monoclinic Mg2Cd2Zn4Te3Se5 (Pm, no. 6) by SOGGA (remark: doubtful: it includes the strain energy of another functional's geometry) -> energy of mixing from MgCdZn2Te4 and MgCdZn2Se4 in the R3m structure 31.64 meV/atom
rhombohedral ordered Ga0.75Al0.25N (R3m, no. 160) by DFT-PBEsol -> volume 11 Å³ per atom
hexagonal MoTaS2Se2 (P-6m2, no. 187), Vac_S[0], 24-atom cell, from the pure elements by rev-vdW-DF2 -> formation energy 3.1 eV
hexagonal Zr3Ta2Ge3 (zirconium tantalum germanide) (P63/mcm, no. 193), Vac_Ta[0], 32-atom cell, from the pure elements by DFT (r2SCAN) -> formation energy 1.8 eV
CaSO4 (P6422), Ta substituting for S, 1 in 6 by DFT (r2SCAN) -> lattice constant a 7.042 Å, lattice constant c 6.486 Å, mean distance from the doped site to its 4 nearest neighbours 1.837 Å, change in volume per atom 5.246 %
monoclinic vanadium(V) oxide (V2O5) (Cc, no. 9), Va_O[0] (site 4 of 5), 28-atom cell by DFT-PBEsol -> computed widest gap near the Fermi level 1.579 eV, computed gap between filled and empty levels 0.062 eV; vs measured: undoped V2O5 (Pmmn): band gap 2.2 eV
trigonal TaWN (tantalum tungsten nitride) (P3m1, no. 156), Vac_N[0], 27-atom cell by DFT (r2SCAN) -> density of states within about 0.4 eV of the Fermi level 0.514 states/eV per atom
Ba7Sr4Ca (P-3m1), (10-10) surface, 5.8 Å film by BEEF-vdW (remark: doubtful: it includes the strain energy of another functional's geometry) -> surface energy 0.4 J/m²
Pd6Cu2Ge (C2/m), (100) surface, 8.0 Å film by r2SCAN+SOC -> surface energy 1.6 J/m²
AgCu3 (P4/mmm), (110) surface, 5.7 Å film by BEEF-vdW (remark: doubtful: it includes the strain energy of another functional's geometry) -> surface energy 1.1 J/m²
Zr2ZnIn intermetallic, thin film exposing the (100) face, about 11 Å thick ({110} on the underlying tetragonal axes), with Ga for the outermost In by DFT (r2SCAN) -> density of states within about 0.2 eV of the Fermi level 0.928 states/eV per atom
orthorhombic La7Ir2Te2 (lanthanum iridium telluride) (Imm2, no. 44), Te_Ir[0], 33-atom cell by mBEEF -> density of states within about 0.4 eV of the Fermi level 0.998 states/eV per atom
Nb4AgSnC2 (P-6m2) by r2SCAN+D3(BJ) -> density of states within about 0.2 eV of the Fermi level 0.525 states/eV per atom
trigonal HfMo3Se2Te6 (P3m1, no. 156), As_Te (site 5 of 6), 1 in 24 by rVV10 -> substitution energy 0.7 eV
monoclinic Ba3Cu2Si4 (barium copper silicide) (C2/m, no. 12), Si_Cu[0], 27-atom cell by DFT-PBEsol -> density of states within about 0.4 eV of the Fermi level 0.534 states/eV per atom
tetragonal Y4Au3Zn intermetallic (P4/mmm, no. 123), (110) face, 12.6 Å film by DFT (r2SCAN) -> density of states within about 0.2 eV of the Fermi level 0.699 states/eV per atom
trigonal CaYNi2As2 (calcium yttrium nickel arsenide) (P-3m1, no. 164), Sb_As, 5.56% Sb by DFT (r2SCAN) -> lattice constant a 4.024 Å, lattice constant c 8.080 Å, mean distance from the doped site to its 3 nearest neighbours 2.452 Å, change in volume per atom 0.928 %
tetragonal Fe3Co2 intermetallic (P4/mmm, no. 123) by DFT (LDA) -> magnetic moment 2.3 μB per atom
Sn5Ge4Si7 (Pm) by DFT (r2SCAN) -> lattice constant a 7.144 Å, lattice constant b 4.117 Å, lattice constant c 13.64 Å
orthorhombic SrSnS2 (strontium tin sulfide) (Pmc21, no. 26), O_S (next to 4 Sn and 2 Sr), 1 in 16 by hybrid DFT (HSE06) -> computed widest gap near the Fermi level 0.349 eV, computed gap between filled and empty levels 0.349 eV
tetragonal Ca3Mg2Ag intermetallic (P4/mmm, no. 123), In_Mg, 1 in 8 by mTASK -> density of states within about 0.4 eV of the Fermi level 0.577 states/eV per atom
Ta3AlC2 (P63/mmc) by HISS -> density of states within about 0.4 eV of the Fermi level 0.106 states/eV per atom
Y2ScAlN4 (C2/m), La substituting for Y, 1 in 8 by rev-vdW-DF2 (remark: doubtful: it includes the strain energy of another functional's geometry) -> substitution energy 2.0 eV
rhombohedral Sc2AsSe (R-3m, no. 166) by DFT-PBEsol (remark: without LO-TO splitting) -> highest zone-center phonon 263 cm⁻¹
orthorhombic TlGaO2 (thallium gallium oxide) (Ima2, no. 46), (010) face, 12.0 Å film by DFT (LDA) (remark: doubtful: it includes the strain energy of another functional's geometry) -> surface energy 1.0 J/m²
monoclinic BaCoS2O8 (C2/m, no. 12), He_i[0], 36-atom cell by DFT-PBEsol (remark: doubtful) -> computed widest gap near the Fermi level 0.952 eV
orthorhombic FeCu4Se2S2 (Fmm2, no. 42) by MACE-MPA-0 (machine-learned potential) -> transverse speed of sound in a polycrystal 2.381 km/s, elastic Debye temperature 299.8 K
rhombohedral Na2LaO6I (R-3, no. 148), Cl_O, 1 in 18 by DFT (LDA) -> net spin moment of the cell 1 μB, largest spin moment on one atom 0.235 μB
orthorhombic Ag2SnSe3 (silver tin selenide) (Cmc21, no. 36), (010) face, 11.0 Å film by HLE16 -> ionization energy 7.0 eV
hexagonal Y5Ge3 (yttrium germanide) (P63/mcm, no. 193), Y_i[0], 32-atom cell, Ge-rich by DFT (r2SCAN) -> formation energy 5.2 eV
orthorhombic Au3Al2 intermetallic (Pnma, no. 62), (100) face, 17.9 Å film by DFT-PBEsol -> density of states within about 0.2 eV of the Fermi level 0.328 states/eV per atom
tetragonal La4CuZn intermetallic (P4/mmm, no. 123) by vdW-DF-cx -> density of states within about 0.4 eV of the Fermi level 1.316 states/eV per atom